DFT results

At the r²SCAN on HSE06 geometries level, Fe_Al in α-Al2O3 in No. 167 (charge +1, spin 1, about C1 symmetry, nucleus: Al with 6 O at 1.84 to 1.99 Å, 2.81 Å from the atom with the most spin) shows a ²⁷Al quadrupolar coupling constant of -1.98 MHz and a site spin magnetisation (Voronoi-cell integration) of 0.003 electrons.